Within TASK, NaRa$_{3}$Ti$_{5}$Ta$_{3}$O$_{21}$ (#36) is found to have a computed bandgap of 3.11 eV.
the Pr$_{2}$Pd$_{3}$Ge$_{5}$ (0 1 0) surface (#72) was studied in r²SCAN, where its work function φ equals 4.17 eV.